{"formula": "H/Si(100)-(2×1) with one H at each end of every dimer", "case": "reaction Si-H* + TaCl5 → Si-TaCl4* + HCl (ligand exchange on a hydrogen-ended surface), 1.18 nm² cell", "xc": "transition-state theory on HSE06-D3(BJ)//r2SCAN+rVV10", "remark": "not checked against measurements", "base-10 log of the elementary-step rate constant, in s⁻¹, from the adsorbed initial state at 400 °C": 3.9}
{"formula": "breakdown of CH3C(C)NCCH already adsorbed on Co/Si-terminated CoSi(100) into CH3C(C)NC* and CH*", "xc": "optB88-vdW//rev-vdW-DF2", "remark": "not checked against measurements", "ΔE_rxn (species adsorbed separately) [eV]": 0.14}
{"formula": "Si22C22O33H66 supercell representing low-k OSG (SiCOH) with one terminal methyl per Si", "case": "one CO2 molecule, at one cell's lowest site, centred 2.34 Å from the nearest atom of the undisturbed glass, closest contact O to H 2.45 Å, at rest", "xc": "r2SCAN+rVV10", "remark": "the glass is a bond-switching model", "largest harmonic wavenumber of the guest species with the host immobilized [cm⁻¹]": 2410, "ω_harm of the guest (2nd highest mode, fixed host) [cm⁻¹]": 1360, "harmonic vibrational frequency of the guest's 3rd highest mode with the glass atoms frozen [cm⁻¹]": 640, "4th highest harmonic frequency of the guest (host atoms fixed) [cm⁻¹]": 630, "5th highest harmonic frequency of the guest (host atoms fixed) [cm⁻¹]": 130, "6th highest harmonic frequency of the guest (host atoms fixed) [cm⁻¹]": 120}
{"formula": "amorphous InGaZnO4 of low density (5.53 g/cm³)", "case": "O atom (bonded to 1 In and 2 Zn; 3.33 Å from the defect) at interstitial H (charge -1; as H on metal; nearest metals Ga at 1.7 Å, Zn at 1.8 Å, Zn at 2.1 Å, Zn at 3.3 Å and Ga at 3.7 Å)", "xc": "DFT-r2SCAN", "remark": "such values missed their lab check; a learned potential made the glass; usually not the lowest form at this charge; includes a lasting rearrangement of the glass", "¹⁷O QCC (C_Q) [MHz]": 4.24, "EFG asymmetry parameter η": 0.50}
{"formula": "substitutional Ru at a site 3.8 Å below the Ir(100) surface", "xc": "r2SCAN+rVV10 on rescaled rev-vdW-DF2 geometries", "remark": "the same calculation in rev-vdW-DF2 missed its lab check on pure metals; the real surface reconstructs, unlike this one", "substitutional energy of Ru at the Ir site (μ_Ru and μ_Ir from the pure solids) [eV]": -0.12}
{"formula": "the reaction CH3NCH2* → CH3NCH* + H* on Mo/Si-terminated tetragonal MoSi2(110)", "xc": "rev-vdW-DF2", "carbon-hydrogen distance in the activated complex (bond being broken) [angstrom]": 1.82, "magnitude of the TS imaginary frequency with the slab atoms held fixed [cm⁻¹]": 686, "total net Bader charge of the adsorbed species in the TS geometry [e]": -1.67, "ZPE difference between transition state and initial state [eV]": -0.14}
{"formula": "aqueous Si-Br bond hydrolysis in the halogen-etched Si model cluster SiH2(SiH3)-Br", "case": "3 further explicit waters, in pure water, associative path", "xc": "ωB97M-V/SMD//B3LYP-D4", "remark": "this method missed its lab check", "electronic energy of the pre-reaction complex with respect to the separated reactants [kJ mol⁻¹]": -17.2, "electronic energy of the adduct intermediate relative to the separated reactants [kJ mol⁻¹]": -41.9, "ΔE(TS2, Si–Br cleavage + H transfer) vs. separated reactants [kJ mol⁻¹]": -35.4, "Eel(product complex) − Eel(separated reactants) [kJ mol⁻¹]": -57.0}
{"formula": "C", "sg": "Fd-3m", "case": "interstitial Li, with the pure elements as reservoirs", "xc": "rev-vdW-DF2 with HSE06 band edges", "remark": "a lower state may be missing; not checked against measurements", "defect formation energy E^f for a mid-gap Fermi level [eV]": 6.59, "ground-state defect charge for EF − EV = Eg/2 [e]": 1}
{"formula": "glassy HfF4", "case": "reaction Hf* + 4 F* + Zn(C2H5)2(g) → Hf vacancy + HfF3(C2H5)(g) + ZnF(C2H5)(g) at a top Hf atom (originally bonded to 6 F), 1.39 nm² cell", "xc": "RPBE//r2SCAN+rVV10", "remark": "r2SCAN+rVV10 missed its lab check on which materials etch; one site of one small amorphous model", "energy change of the overall reaction per etched atom [eV]": 1.74}
{"formula": "AlAs", "sg": "F-43m", "xc": "DFT-r2SCAN", "Bader charge of Al (on the site beside 4 As) [e]": 2.02, "Bader charge of As (on the site beside 4 Al) [e]": -2.02}
{"formula": "CsCl-type RuSi(110) slab with Ru/Si termination and a SiCl adsorbate layer", "case": "0.97 nm² cell", "xc": "r2SCAN+rVV10//rev-vdW-DF2", "remark": "not checked against measurements; the surface itself rearranges", "coverage-dependent average formation energy per adsorbate, θ = 12.3 nm⁻², relative to SiH4, HCl and H2 in the gas phase [eV]": -0.54}
{"formula": "gaseous Co(SiH3)(CO)2", "case": "name: dicarbonyl(silyl)cobalt", "xc": "CCSD(T)//ωB97X-D3(BJ)", "remark": "not checked against measurements; a ground state's spin is unsure", "IP_vert [eV]": 8.26, "vertical electron affinity [eV]": 1.37}
{"formula": "0.25 ML O(hcp)/Ru(0001)-(2×2)", "case": "surface O atom (bonded to 2 Ru, and to Si of the adsorbate; 0.5 Å above the adsorbate-free surface's top heavy atom) beside reacted SiMe2Cl2 (split into C2H6ClSi (on O and Ru) and Cl (on Ru)), coverage 0.99 per nm²", "xc": "RPBE ΔSCF on r2SCAN+rVV10 geometries", "remark": "its lab check passed, but had no case like this; other products may be lower", "O 1s BE (vs. EF, one-point calibration to experiment) [eV]": 530.60}
{"formula": "amorphous 3:1:2 indium-gallium-zinc oxide", "case": "O atom (bonded to 2 In, 1 Ga and 1 Zn; 3.81 Å from the defect) at interstitial H (charge +1; as a hydroxyl; nearest metals In at 2.4 Å, In at 2.6 Å, In at 2.8 Å, In at 2.9 Å and In at 3.4 Å)", "xc": "LAK on r2SCAN geometries", "remark": "such values missed their lab check; a learned potential made the glass", "¹⁷O QCC (C_Q) [MHz]": 2.66}
{"formula": "one Ir atom adsorbed on a freestanding 1H-MoS2 monolayer bearing one upper-surface V_S, at 4% biaxial tension", "case": "where it lands from above", "xc": "r2SCAN+rVV10", "remark": "this method missed its lab check", "Δz from the sheet mid-plane (positive upward) [angstrom]": 1.60}
{"formula": "wurtzite AlN with Zn on 8.33% of the cation sites and Zr on 8.33% of the cation sites", "case": "(0001) film at -3% biaxial strain, one quasi-random Al40Zn4Zr4N48 cell, single domain", "xc": "r2SCAN+rVV10", "remark": "this method missed its lab check", "d33,f along the film normal [pm/V]": 3.07}
{"formula": "reaction Ti(N(CH3)2)Cl2* → TiCl2* + N(CH3)2* on Si-terminated C54-TiSi2(111)", "xc": "r2SCAN+rVV10//rev-vdW-DF2", "remark": "this method puts whole depositions too far uphill", "ΔE_rxn (species adsorbed separately) [eV]": 0.11}
{"formula": "C + In system (two neutral atoms in free space)", "case": "lowest electronic state found, relative to the separate atoms", "xc": "scalar-relativistic Hartree-Fock", "remark": "not checked against measurements", "interatomic potential energy U(r) at r = 0.45 Å [eV]": 847.8, "interatomic potential energy U(r) at r = 0.5 Å [eV]": 634.5, "interatomic potential energy U(r) at r = 0.6 Å [eV]": 357.7, "interatomic potential energy U(r) at r = 0.7 Å [eV]": 206.9, "interatomic potential energy U(r) at r = 0.8 Å [eV]": 125.1, "interatomic potential energy U(r) at r = 0.9 Å [eV]": 78.84}
{"formula": "model native oxide of Mo: a-MoO3, 4.1 OH nm⁻²", "case": "HfCl4 adsorbed on a full inhibitor layer of aniline (bound by aniline + OH* → C6H6N* + H2O; 2.7 per nm²), less one molecule per cell,, 1.46 nm² cell", "xc": "r2SCAN+rVV10", "remark": "not checked against measurements; one patch of a glass that a learned potential made", "energy change on adsorption of the intact molecule (negative if bound) [eV]": -1.37}
{"formula": "ZrO2", "sg": "Pca21", "case": "Mg on Zr's site", "xc": "DFT-r2SCAN", "shortest Mg–O separation, defect charge 0 [angstrom]": 1.97, "magnitude of the Mg displacement from its lattice site for defect charge 0 [angstrom]": 0.31}
{"formula": "gas-phase dissociative ionization e⁻ + Zr(NMe2)(OH)3 → Zr(OH)3⁺ + NMe2 + 2 e⁻", "xc": "PBE0-D3(BJ)//ωB97X-D3(BJ)", "remark": "not checked against measurements", "thermochemical threshold Eth(0 K) [eV]": 9.88}
{"formula": "sublimation 1/2 Al2(NHtBu)2(NMe2)4(s) → AlC8H22N3(g)", "case": "molecular crystal, space group P21/c, 2 formula units per primitive cell", "xc": "r2SCAN+rVV10//rev-vdW-DF2", "remark": "the same calculation in rev-vdW-DF2 missed its lab check on differences between like compounds", "electronic sublimation energy (no vibrational corrections) [kJ mol⁻¹]": 199.0, "enthalpy of sublimation at 298 K, estimated as the static sublimation energy minus 2RT [kJ mol⁻¹]": 194.0}
{"formula": "TiN(001)/monoclinic HfO2(010)/TiN(001) capacitor", "case": "mean line of the regular O atoms 3 to 5.5 Å from the metal in the monoclinic HfO2(010) in a stack", "xc": "PBEsol on r2SCAN geometries", "remark": "one small model of the interface; the stack has a lower, rebuilt form", "site-to-site standard deviation of the initial-state O 1s binding energy shift [eV]": 0.31}
{"formula": "rutile (titanium(IV) oxide)", "case": "Cu on the Ti site", "xc": "DFT-HSE06", "remark": "this method missed its lab check on levels", "ZPL energy for electron capture by the -1 charge state [eV]": 2.46, "E_rel (e⁻ capture at q = -1) [eV]": 0.85, "mean phonon energy of the q → q − 1 electron-capture transition with q = -1 [meV]": 80, "lower bound to the Huang-Rhys S factor for electron capture at a centre in charge state -1": 10.6, "configuration-coordinate crossing-point barrier for electron capture by the -1 charge state [eV]": 0.76, "PL peak position for radiative electron capture by the -1 charge state [eV]": 1.61}